{"compound": "the reaction Ti(N(CH3)2)3Cp(NH)* → Ti(HN(CH3)2)(N(CH3)2)2CpN* on N/Ti-terminated TiN(100)", "method": "RPBE//rev-vdW-DF2", "remark": "only an estimate, as no saddle converged; further bonds break past the saddle", "activation energy (E_a) relative to the adsorbed reactant state [eV]": 0.91}
{"compound": "reaction Ni(CH2CHCH2)(Cp)* → Ni(cyclo[CCHCHCHCH])(CH2CHCH2)* + H* on Ni/Si-terminated NiSi(111) precovered with 5.2 Cl per nm²", "system": "1.16 nm² cell", "method": "optB88-vdW//rev-vdW-DF2", "remark": "the same calculation in rev-vdW-DF2 missed its lab check on clean surfaces' barriers; the layer rearranges into a higher form than its reference, and a lower one may exist; the search may have missed a lower arrangement of the layer", "activation energy (E_a) relative to the adsorbed reactant state [eV]": 1.16, "E_a,app (from the gas-phase reactant) [eV]": 0.30}